Within DFT (r2SCAN), a neutral missing nitrogen atom in AlN (supercell size: 36 atoms) is found to have a total magnetization of the cell of 1 μB and a largest atomic spin magnetic moment of 0.103 μB.